Simulation summary

Q: What does r²SCAN give for HfScLa2As4 (No. 10)?
A: The ΔEf is -1.58 eV per atom.

Task: estimate the r²SCAN result for BiYO2S (No. 156).
Answer: ΔEf -2.25 eV per atom

Task: estimate the r2SCAN+rVV10 result for Cr2Se3S (No. 156).
Answer: ΔEf -0.58 eV per atom

Q: What does r2SCAN+rVV10 give for FrCl4 (No. 14)?
A: The ΔEf is -1.07 eV per atom.

Task: estimate the r²SCAN result for Sr2Fr3F7 (No. 139).
Answer: ΔEf -3.50 eV per atom

Task: estimate the r²SCAN result for CuIrHfSc (No. 216).
Answer: ΔEf -0.68 eV per atom

Task: estimate the r²SCAN result for NaErS2O8 (No. 11).
Answer: ΔEf -2.26 eV per atom

Q: What does r²SCAN give for SnCu3Pd12 (No. 123)?
A: The ΔEf is -0.15 eV per atom.